Computed values

AgIn(SeO4)2 (C2/m, #12) by AMSET without the carriers' screening of phonons (r2SCAN's bands fitted to HSE06's, with spin-orbit coupling) → relative contribution of polar optical phonons to hole scattering in the pure crystal at 900 K 63 %, ratio of the maximum p-type power factor along the best axis to the worst-axis power factor at the same carrier concentration (AMSET, 900 K) 5.1, maximum p-type power factor along the best axis at 900 K from AMSET 0.3 μW/(cm K²), AMSET-predicted p-type electrical conductivity at a carrier density of 10¹⁹ cm⁻³ and T = 900 K 0.00 S/cm, μ_h (p = 10¹⁹ cm⁻³, 900 K, AMSET) 0.0 cm²/(V s)
cubic BaSnO3 (Pm-3m, #221) by AMSET without the carriers' screening of phonons (r2SCAN's bands fitted to HSE06's, with spin-orbit coupling) → relative contribution of polar optical phonons to hole scattering in the pure crystal at 900 K 98 %, ratio of the maximum p-type power factor along the best axis to the worst-axis power factor at the same carrier concentration (AMSET, 900 K) 1.0, maximum p-type power factor along the best axis at 900 K from AMSET 6.1 μW/(cm K²), AMSET-predicted p-type electrical conductivity at a carrier density of 10¹⁹ cm⁻³ and T = 900 K 1 S/cm, μ_h (p = 10¹⁹ cm⁻³, 900 K, AMSET) 1 cm²/(V s)